Computed values

Compound	Case	Functional	Remark	Molecular adsorption energy (negative if bound) [eV]
Si(100)-2×1:H, with a single H on every dimer atom	SiH4 adsorbed, supercell area of 1.18 nm²	r2SCAN+rVV10	not checked against measurements	-0.19
hydroxylated monoclinic HfO2(-111), with 2.3 terminal OH and 2.3 bridging OH per nm²	aniline adsorbed, 1.31 nm² cell	ωB97M-V//r2SCAN+rVV10	not checked against measurements	-1.82
amorphous SiO2 with 4.1 OH per nm²	tetrakis(dimethylamido)hafnium adsorbed on a full inhibitor layer of butyltrihydroxysilane (bound by Si(nBu)(OH)3 + H* → SiC4H11O2* + H2O; 2.8 per nm²), 1.45 nm² cell	ωB97M-V//r2SCAN+rVV10	not checked against measurements; one patch of a glass that a learned potential made; the slab has a lower form	-1.58
a-Al2O3 with a surface OH coverage of 7.2 per nm²	bis(ethylbenzene)molybdenum adsorbed on a full inhibitor layer of acetic acid (bound by AcOH + OH* → C2H3O2* + H2O; 5.4 per nm²), supercell area of 1.11 nm²	r2SCAN+rVV10	not checked against measurements; one patch of a glass that a learned potential made; the reference layer relaxed to a lower form; the slab has a lower form	-0.80
clean (110) surface of tungsten	MoO2Cl2 adsorbed on a full inhibitor layer of acetylacetone (enol) (bound by Hacac → C5H7O2* + ½ H2; 2.7 per nm²), less one molecule per cell,, supercell area of 1.48 nm²	rev-vdW-DF2//r2SCAN+rVV10	not checked against measurements; its electronic state is in doubt	-4.95
bare TiN(100)	methoxytrimethylsilane adsorbed, 1.16 nm² cell	optB88-vdW//r2SCAN+rVV10	not checked against measurements	-0.99
amorphous Si3N4 with surface densities of 4.3 NH2 and 4.3 NH per nm²	tris(cyclopentadienyl)lanthanum adsorbed, supercell area of 1.16 nm²	optB88-vdW//r2SCAN+rVV10	not checked against measurements; one patch of a glass that a learned potential made; the slab has a lower form	-1.74
bare Ru(0001)	H2O adsorbed on a full inhibitor layer of bis(dimethylamino)dimethylsilane (bound by SiMe2(NMe2)2 → SiC6H17N2* + ½ H2; 1.9 per nm²), 1.57 nm² cell	r2SCAN+rVV10	this method missed its lab check on layers' densities and losses; the reference surface relaxed to a lower form	-0.46
clean (110) surface of molybdenum	bis(acetylacetonato)dioxomolybdenum adsorbed on a full inhibitor layer of acetic acid (bound by AcOH → C2H3O* + O* + ½ H2; 3.9 per nm²), less one molecule per cell,, supercell area of 1.54 nm²	r2SCAN+rVV10	not checked against measurements	-3.76
a-Ta2O5 with a surface OH coverage of 4.7 per nm²	MoCl5 adsorbed on a full inhibitor layer of acetylacetone (enol) (bound by Hacac + OH* → C5H7O2* + H2O; 3.1 per nm²), less one molecule per cell,, supercell area of 1.27 nm²	r2SCAN+rVV10	not checked against measurements; one patch of a glass that a learned potential made; the slab has a lower form	-1.43
clean (111) surface of copper	bis(cyclopentadienyl)ruthenium adsorbed on a full inhibitor layer of acetylacetone (enol) (bound by Hacac → C5H7O2* + ½ H2; 2.7 per nm²), less one molecule per cell,, supercell area of 1.48 nm²	rev-vdW-DF2//r2SCAN+rVV10	not checked against measurements	-0.84